Crystal, Symmetry, Theory, Result
Bi2CmO4Cl, No. 123, r2SCAN shifted to the HSE06 gap, calculated excess of the optical onset over the energy gap 1.34 eV; direct-transition absorption onset at α = 10 × 10⁴ cm⁻¹ 4.42 eV; coefficient of direct absorption for 589 nm light 0.00 per μm; ideal PCE at 0.5 μm absorber thickness (direct transitions only) 4.7 %
Li3LaSe3, No. 148, r2SCAN, modulus of the lanthanum nuclear quadrupole coupling e²Qq/h 13.7 MHz; frequency of the uppermost La NQR line 2.94 MHz; Vzz at the Se nucleus 3.16 ×10²¹ V/m²; η of the EFG at Se 0.29